DFT results

MgZnO2 (Pmc21) with Sb on 6.25% of the Mg sites (1.3×10²¹ cm⁻³), ordered alloy, periodic array of neutral dopants, at the undoped r2SCAN lattice, site symmetry m, no spin-orbit coupling
functional: LAK on r2SCAN geometries
remark: not checked against measurements; another form is close in energy, and other methods may prefer it
dopant-induced shift of the lowest CBM sublevel: -2.295 eV
Bloch spectral weight of the lowest-lying level of the split CB edge: 15 %
conduction band edge shift ΔEc on doping (second-lowest split level): 0.301 eV
spectral weight of the second-lowest CBM-derived level: 80 %

AlN (P63mc) with C on 6.25% of the Al sites (3.0×10²¹ cm⁻³), periodic array of neutral dopants, at the undoped r2SCAN lattice, site symmetry m, no spin-orbit coupling
functional: LAK on r2SCAN geometries
remark: not checked against measurements
doping-induced shift of the lowest sublevel of the split conduction band edge (majority spin): -0.440 eV
spectral weight of the lowest level arising from conduction-band-edge splitting in the majority-spin channel: 59 %
majority-spin energy shift due to doping of the second-lowest-lying level of the split conduction band bottom: 0.492 eV
spectral weight of the second-lowest component of the split conduction band edge, spin majority: 14 %
doping shift of the third-lowest level of the split conduction-band edge in the majority-spin channel: 0.758 eV
majority-spin spectral weight of the third-lowest split conduction-band-edge level: 12 %

F-43m 3C-SiC with Mn impurities filling 3.12% of the C sites (N_Mn = 1.5×10²¹ cm⁻³), periodic array of neutral dopants, at the undoped r2SCAN lattice, site symmetry m, no spin-orbit coupling
functional: TASK on r2SCAN geometries
remark: not checked against measurements; another form is close in energy, and other methods may prefer it
shift due to doping of the lowest-lying minority-spin state of the split conduction band minimum (CBM): -0.788 eV
spectral weight of the lowest minority-spin CBM-derived level: 10 %
energy shift on doping of the second-lowest component of the split conduction band minimum in the minority-spin channel: -0.503 eV
spectral weight of the second-lowest CBM-derived level (minority spin): 15 %
minority-spin ΔECB of the third-lowest split conduction band edge level on doping: -0.006 eV
minority-spin spectral weight of the third-lowest level of the split bottom of the conduction band: 30 %

P63mc phase of AlN incorporating 1.3×10²¹ Bi atoms per cm³ in place of 2.78% of its N atoms, periodic array of neutral dopants, at the undoped r2SCAN lattice, no spin-orbit coupling
functional: LAK on r2SCAN geometries
remark: not checked against measurements
dopant-induced shift of the lowest CBM sublevel: -0.159 eV
Bloch spectral weight of the lowest-lying level of the split CB edge: 82 %
conduction band edge shift ΔEc on doping (second-lowest split level): 1.248 eV
spectral weight of the second-lowest CBM-derived level: 9 %